Calculated properties

compound  space group  system  expt.  method  remark  result
SbAsTe3  R3m  -  -  r2SCAN+D4  -  magnetic moment 0.00 Bohr magnetons per atom
ordered Mg0.5Zn0.5S  I-42d, No. 122  -  -  G0W0 with the Wannier-Mott model (from r2SCAN)  -  lowest direct exciton energy (G0W0+BSE) 4.44 eV
CuBe2CrO4  R-3m, No. 166  -  -  r2SCAN+U  -  magnetic moment 0.00 Bohr magnetons per atom
Hg2OI  P2/m, No. 10  -  -  r2SCAN+D4  -  magnetic moment 0.00 Bohr magnetons per atom
Fe2CoSi  P-43m  -  -  r²SCAN  -  formation energy from the elements -0.33 eV atom⁻¹
K2TlFe3O6  C2, No. 5  -  -  r²SCAN  -  magnetic moment 0.00 Bohr magnetons per atom
Rb2In3Br9  P-3m1, No. 164  -  -  HSE  -  computed band gap E_g 1.84 eV
HfNiBi  Pmma, No. 51  -  -  r²SCAN  -  magnetic moment 0.00 Bohr magnetons per atom
RbCoZnP2  I-4m2, No. 119  -  -  r²SCAN  -  cell volume per atom 21.2 Å^3/atom
K2CuInCl6  Fm-3m, No. 225  -  -  HSE  -  computed E_g (direct) 1.26 eV
UTa4C5  C2/m, No. 12  -  -  r²SCAN  -  density 14.32 g/cc; ΔE vs. competing phases 8 meV atom⁻¹; cohesive energy 8.18 eV atom⁻¹; electronic DOS g(E_F) 0.41 per eV per atom
Cs3NiO2(O2)  P-1  -  -  r2SCAN+U  -  density 4.10 g/cc
HfAs  P63/mmc, No. 194  -  -  GGA-PBE  -  density 10.31 g/cc; ΔE vs. competing phases 40 meV atom⁻¹; cohesive energy 5.64 eV atom⁻¹; electronic DOS g(E_F) 0.54 per eV per atom
Ag2GeS3  Cc, No. 9  -  Ag2GeS3 (orthorhombic, Cmc21): density 4.82 g/cm³ (experimental)  r²SCAN  -  density 4.89 g/cc; ΔE vs. competing phases -6 meV atom⁻¹; cohesive energy 3.38 eV atom⁻¹
Mn2FeSi  F-43m, No. 216  -  -  r²SCAN  -  highest magnetic moment on any atom 2.96 μB; saturation magnetic polarisation J_s 0.52 T; absolute value of the spin polarization at E_F 100 %
CaCrSb  P4/nmm, No. 129  -  -  r²SCAN  -  cell volume per atom 24.8 Å^3/atom
MnSbO3F  Cc  -  -  a learned potential, on a structure that the potential relaxed and DFT didn't  -  volume of the MLFF-optimized structure without DFT optimization 11.86 Å^3/atom; E_f (MLIP energy and geometry, not DFT-relaxed) -2.018 eV atom⁻¹; MLIP energy above competing phases (MLIP-relaxed structure, no DFT relaxation) 90 meV atom⁻¹
CoVCl6  R-3, No. 148  -  -  r2SCAN+U+rVV10  the magnetic order is undecided  highest magnetic moment on any atom 2.65 μB; saturation magnetic polarisation J_s 0.00 T; magnetic energy difference ΔE = E_other − E_FM (lowest-energy other order) -13 meV per magnetic atom
La3PtSi6  Cmcm, No. 63  -  -  r²SCAN  -  formation energy from the elements -0.87 eV atom⁻¹
Y(OH)F2·H2O  Pnma, No. 62  -  -  DD-r2SCANH with spin-orbit coupling  -  computed band gap E_g 10.51 eV
BaZnAlF7  I4mm, No. 107  -  -  r2SCAN+rVV10  -  magnetic moment 0.00 Bohr magnetons per atom
NaVF3  Fddd  -  -  r2SCAN+rVV10  -  highest magnetic moment on any atom 2.24 μB; saturation magnetic polarisation J_s 0.00 T; magnetic energy difference ΔE = E_other − E_FM (lowest-energy other order) -44.7 meV per magnetic atom
Tl4BaSnTe4  R-3m, No. 166  -  -  r2SCAN+rVV10  -  cell volume per atom 36.6 Å^3/atom
ScMnCo  Imma, No. 74  transition: Curie  -  PBE force theorem, mean field  -  T_C (MFA, magnetic force theorem) 749 K
Ba3PtI4  P-3m1, No. 164  -  -  rev-vdW-DF2  the crystal is unstable  reaction energy for release of solid iodine 1.28 eV per I atom
barium zirconium sulfide  Cmc21, No. 36  -  -  r²SCAN  -  formation energy from the elements -2.07 eV atom⁻¹
Tl5Cd2F13  I4/mmm  -  -  r²SCAN  -  density 7.73 g/cc; ΔE vs. competing phases 40 meV atom⁻¹; cohesive energy 3.32 eV atom⁻¹
CaYMn2O6  Pmn21, No. 31  -  -  r²SCAN  -  formation energy from the elements -2.85 eV atom⁻¹
GeAsS  P-3m1, No. 164  -  -  r2SCAN+D4  -  density 4.31 g/cc; ΔE vs. competing phases 86 meV atom⁻¹
PaNiIn  F-43m, No. 216  -  -  HSE  -  computed E_g (direct) 0.55 eV
silver metavanadate  Pbcm, No. 57  -  -  GGA-PBE  -  formation energy from the elements -1.68 eV atom⁻¹
MgSiO2(OH)2  P21/c, No. 14  -  -  r2SCAN+rVV10  -  magnetic moment 0.00 Bohr magnetons per atom